{"formula": "amorphous InGaZnO4 with a low mass density of 5.53 g cm⁻³", "case": "O atom (of a hydroxyl; neighbours In at 2.10 Å (which has 6 O), In at 2.23 Å (4 O); H at 0.974 Å; 0.97 Å from the defect) at interstitial H (charge -1; as a hydroxyl; nearest metals In at 2.6 Å, In at 2.7 Å, In at 2.9 Å, Ga at 3.1 Å and In at 3.3 Å)", "xc": "LAK ΔSCF on r²SCAN geometries", "remark": "a learned potential made the glass; metals trap two of the electrons, and in HSE06 such forms are almost never as stable as charge +1; without the cell's charged background, about 0.2 eV higher per unit of positive charge", "O 1s binding energy relative to the average for oxygen in the defect-free film [eV]": 0.47}